Computed values

Sc4Cd3Zn (space group P4/mmm, #123) by DFT-r2SCAN -> average volume per atom 21.0 A^3/atom
InSbS3 (space group Pnma, #62) by G0W0 with spin-orbit coupling -> computed electronic band gap 2.15 eV
Cd4TeSe3 (space group P-43m, #215) by phonons at Γ and the response to a field (r2SCAN+rVV10) -> total (electronic + ionic) dielectric constant passed to AMSET 10.2, effective energy of the polar optical phonons 24 meV
TaNbO5 (space group Pnma) by r2SCAN+rVV10 -> formation energy from the elements -2.89 eV/atom
NiIrP (space group F-43m) by the Boltzmann equation for a metal (on r2SCAN's electron-phonon coupling, with PBEsol's spin-orbit correction) -> electron mean free path λ at room temperature (r2SCAN, with any SOC correction) 12.7 nm, r2SCAN electron-phonon resistivity at room temperature, SOC-corrected where applicable 10.97 micro-ohm cm, 300 K resistivity of 8-nm-wide square nanowires from r2SCAN, corrected for spin-orbit interaction where applicable 27.5 micro-ohm cm, Drude scattering time τ at room temperature 13.7 fs, ρ_max/ρ_min over directions (r2SCAN, SOC-corrected where applicable) 1.00, electrical resistivity due to phonon scattering at room temperature in the direction of highest conductivity (r²SCAN plus any spin-orbit coupling correction) 10.97 micro-ohm cm
Ti6Zn5In (space group P4/mmm, #123) by DFT-r2SCAN -> elastic shear modulus 49 GPa, E 129 GPa
Cu2Ga2SeS3 (space group C2, #5) by strained cells' stresses (r2SCAN) -> longitudinal elastic constant supplied to AMSET 131 GPa
OsPt4 (space group R-3m) by optB86b-vdW -> total magnetic moment per atom 0.00 μ_B/atom